Simulation summary

an isolated pair of neutral La and Pb atoms (lowest electronic state found, head-on collision, by centre-of-mass energy) was studied in scalar-relativistic MP2 (remark: not checked against measurements), where its distance of closest approach (at 300 eV) equals 1.058 Å and its distance of closest approach (at 3000 eV) equals 0.583 Å.